formula & symmetry & system & functional & remark & result & experiment \\
\hline
monoclinic Cd3HgTe4 (010) & Cm, No. 8 & film 6.9 angstroms in thickness & GGA-PBEsol & - & mean nearest-neighbour (NN) spacing 2.768 Å; z_max − z_min of the slab's atomic positions 5.009 Å; closest atom–atom distance 2.746 Å & - \\
orthorhombic Ag5I2PS4 & Amm2, No. 38 & - & r2SCAN meta-GGA & - & calculated bandgap 1.5 eV & - \\
Li2Sb2SeS3 & P1 & - & PET-OMat-S (machine-learned potential) & - & Hill shear modulus 13.38 GPa; E_Hill 32.83 GPa; highest Γ-point phonon frequency of the simulation cell 278.4 1/cm; isotropic Poisson ratio (VRH) 0.227; polycrystalline P-wave velocity 3.085 km s⁻¹; polycrystalline shear wave velocity 1.834 km s⁻¹ & - \\
cubic CsF6KPd & F-43m, No. 216 & - & DFT-LDA & doubtful & direction-averaged hole mass m_h (harmonic mean) 9.129 m_e & - \\
c-boron phosphide & - & - & GGA-PBEsol & - & polycrystalline P-wave velocity 11.35 km s⁻¹; polycrystalline shear wave velocity 7.380 km s⁻¹; θ_D from the mean sound velocity 1066 K & Debye temperature 985 K \\
zinc blende indium antimonide (110) & F-43m, No. 216 & film 9.1 angstroms in thickness & GGA-PBE & - & ionization energy 4.5 eV & ionisation energy 4.77 eV (single crystal, (110) face, photoelectric threshold) \\
cubic BaHf2O6Sr & Fm-3m, No. 225 & - & RPBE & - & calculated bandgap 3.7 eV & - \\
triclinic GeS3SeSn & P1, No. 1 & Cl substitutional on S (site 1 of 3), substituted fraction x = 1/18 & GGA-PBEsol & - & total magnetic moment per cell 1 μB; largest atomic spin magnetic moment 0.143 μB & - \\